Computed values

- Mn4WNb (space group No. 164), (10-10) facet, film thickness 4.1 Å: PBEsol (remark: doubtful) density of states within about 0.2 eV of the Fermi level 1.372 states/eV per atom, spin polarisation near the Fermi level -7.05 %, largest spin moment on one atom 2.937 μB
- CaV2O5 (space group P21/m), Co substituting for Ca, 1 in 4: PBEsol (remark: doubtful: it relaxed to a cell whose proportions differ from the given one's by over 8%) net spin moment of the cell 2.602 μB, largest spin moment on one atom 1.701 μB
- BaMgAu$_2$Ga (space group I$\bar{4}$m2): HSE06 density of states within about 0.2 eV of the Fermi level 0.416 states/eV per atom
- beta-YbBO$_3$, Al atom occupying a B lattice site, 1 in 8: DSH (remark: 4f levels left out) theoretical widest gap near the Fermi level 8.502 eV, theoretical gap between filled and empty levels 8.502 eV
- Cu5AgZnO8 (space group Immm): PBEsol+DMFT largest lasting moment of a d shell in the paramagnet 0.428 μB, largest instantaneous moment of a d shell 0.871 μB, mass enhancement of the quasiparticles 3.218
- Ga$_2$O$_3$ (space group Pbcn): r²SCAN+D3(BJ)-ATM theoretical smallest direct gap 3.469 eV [experiment: Ga2O3 (β, monoclinic, C2/m): smallest direct gap = 4.76 eV]
- Ti4IrCu, (110) film, about 8 Å thick: r2SCAN density of states within about 0.2 eV of the Fermi level 0.901 states/eV per atom
- Ta3Nb5C4N4 (space group Cm), P substituting for N (site 4 of 4), 1 in 12: vdW-DF2 density of states within about 0.4 eV of the Fermi level 0.406 states/eV per atom
- Cd$_8$S$_5$SeTe$_2$ (space group Pmm2), Mn atom occupying a Cd lattice site (site 1 of 6), 1 in 16: HSE06 theoretical widest gap near the Fermi level 1.309 eV, theoretical gap between filled and empty levels 1.309 eV, net spin moment of the cell 5 μB, largest spin moment on one atom 4.470 μB
- MgV$_2$O$_4$ (space group I4$_1$/amd), Nb atom occupying a vanadium lattice site, 1 in 8: PBEsol density of states within about 0.4 eV of the Fermi level 0.530 states/eV per atom, spin polarisation near the Fermi level 5.79 %, net spin moment of the cell 1.722 μB, largest spin moment on one atom 1.662 μB
- Re<sub>2</sub>STe<sub>3</sub> (space group P-1): r²SCAN+D3(BJ) theoretical smallest direct gap 0.828 eV
- RuAsSe (space group P2$_1$/c), (010) facet, 9.1 Å film: HISS theoretical smallest direct gap 0.908 eV
- YScN$_2$ (space group C2/m), neutral Sc-site vacancy (site 1 of 2), 32-atom cell: DD-RSH-CAM (remark: doubtful: the moment doesn't fit the electron count, so bands are partly filled on this k-mesh) theoretical widest gap near the Fermi level 0.585 eV, theoretical gap between filled and empty levels 0.000 eV, net spin moment of the cell 2.25 μB, largest spin moment on one atom 0.681 μB
- Ti$_5$Pt$_5$Ge$_3$Si$_2$ (space group Imm2), neutral antisite Pt on the Si sublattice, 30-atom cell, from the pure elements: r2SCAN formation energy 2.60 eV
- In$_2$PbF$_4$ (space group I4/mmm), isolated sheet, 3 layers: HISS+SOC theoretical band gap 1.37 eV
- NaLiBa$_2$Nb$_4$O$_{12}$ (space group I4/mmm): vdW-DF-C09 (remark: doubtful: it includes the strain energy of another functional's geometry) formation energy -2.96 eV/atom
- NiGa$_5$ (space group I4/mcm): PBEsol (remark: doubtful) density of states within about 0.4 eV of the Fermi level 0.258 states/eV per atom
- TiMoCo$_6$Al$_4$ (space group I4/mmm): r2SCAN density 7.131 g/cm³, mean distance to the nearest neighbour 2.460 Å, lattice constant a 3.892 Å, lattice constant c 18.61 Å, mean distance from Mo to its 12 nearest neighbours 2.654 Å, mean distance from Ti to its 12 nearest neighbours 2.654 Å
- MgV2O2F8, neutral F vacancy (site 2 of 3) in a sheet, 26-atom cell: HSE03 theoretical widest gap near the Fermi level 3.188 eV, theoretical gap between filled and empty levels 0.256 eV, net spin moment of the cell 1 μB, largest spin moment on one atom 0.430 μB
- LaAu$_4$ZnAl$_2$ (space group R$\bar{3}$m): r²SCAN+D3(BJ) density of states within about 0.4 eV of the Fermi level 0.375 states/eV per atom
- trirutile MgTa$_2$O$_6$, Ag atom occupying a Mg lattice site, 1 in 4: r²SCAN+rVV10 (remark: doubtful: it includes the strain energy of another functional's geometry) substitution energy 7.04 eV
- Sc$_3$Si$_5$ (space group P31m), neutral Si-site vacancy (3-fold site), 24-atom cell, Sc-rich: MACE-MPA-0 (machine-learned potential) formation energy -0.24 eV
- Ga$_5$Al$_2$Sb$_7$ (space group P1), Cd atom occupying a Ga lattice site (site 1 of 3), 1 in 10: HSE06 theoretical widest gap near the Fermi level 0.951 eV, theoretical gap between filled and empty levels 0.000 eV
- HfSe (space group I41md), (100) surface, 10.6 Å film: PBEsol (remark: doubtful) work function 4.13 eV
- Hf2RhZn, (110) film, about 9 Å thick: HSE06 work function 4.25 eV
- TiMoGe$_4$ (space group C2/m), vanadium atom occupying a Ti lattice site, 1 in 6: r2SCAN substitution energy 0.58 eV
- Ba$_2$CaRuO$_6$ (space group Fm$\bar{3}$m): r²SCAN+D3(BJ) (remark: not the ground state) formation energy -2.48 eV/atom
- NbCr$_2$Se$_6$ (space group C2/m), neutral Se-site vacancy (next to 3 Cr), 27-atom cell, from the pure elements: rVV10 formation energy 1.49 eV
- WMoPt2 (space group P4/mmm): SOGGA density of states within about 0.4 eV of the Fermi level 0.793 states/eV per atom
- Ti$_5$Ni$_3$ (space group P4/mmm): r2SCAN formation energy -0.30 eV/atom
- HfNbSeSTe$_2$ (space group P1): r²SCAN+D3(BJ) density 6.916 g/cm³, mean distance to the nearest neighbour 2.615 Å, lattice constant a 7.339 Å, lattice constant b 7.367 Å, lattice constant c 7.369 Å, mean distance from Se to its 3 nearest neighbours 2.624 Å
- AlGa$_3$S$_4$Se$_2$ (space group Cm): r²SCAN-L energy of mixing from Ga2S2Se and Al2S2Se in the I41md structure 1.144 meV/atom